Simulation summary

Calculations on LiP<sub>2</sub>Sn<sub>2</sub> (space group R-3m, no. 166) with vdW-DF3-opt2 yield a V/N of 21.8 Å³/atom.